Formula & Symmetry & Functional & Shear modulus [GPa] & Young's modulus [GPa] \\
\hline
Ru$_9$Rh$_6$PdAu$_8$ & P$\bar{6}$2m, no. 189 & r²SCAN & 67 & 182 \\
Mg$_2$Sn$_3$O$_8$ & P6$_3$mc, no. 186 & r²SCAN & 63 & 163 \\
Ca$_2$Ta$_2$O$_7$ & Fd$\bar{3}$m, no. 227 & r2SCAN+rVV10 & 109 & 268 \\
CdB$_2$O$_4$ & P6$_3$, no. 173 & r²SCAN & 96 & 247 \\
MnGa$_3$Nb$_{11}$MoO$_{36}$ & P1, no. 1 & r²SCAN & 56 & 142 \\
NiGeO$_3$ & R$\bar{3}$, no. 148 & r2SCAN+U & 106 & 273 \\
orthorhombic Y2TiO5 & Pnma & r²SCAN & 72 & 185 \\
Y$_5$Pd$_2$Au & P4/ncc, no. 130 & r²SCAN & 15 & 41 \\
MgRhSn$_2$ & Cmcm, no. 63 & r²SCAN & 40 & 106 \\
SbB3O6 & Cc & r²SCAN & 6 & 16 \\
Sr$_7$Bi$_2$Sn$_{23}$O$_{32}$ & P1, no. 1 & r²SCAN & 19 & 47 \\
ZnBe$_2$Te$_3$ & Cmc2$_1$, no. 36 & r2SCAN+rVV10 & 36 & 88 \\
CaMgZr12O26 & R-3 & r2SCAN+rVV10 & 94 & 246 \\
KNaCdTe$_2$ & Pnma, no. 62 & r2SCAN+rVV10 & 13 & 32 \\
PaCo$_4$In & F$\bar{4}$3m, no. 216 & r²SCAN & 50 & 135 \\
Hf$_2$TaW$_3$ & P6$_3$/mmc, no. 194 & r²SCAN & 75 & 202 \\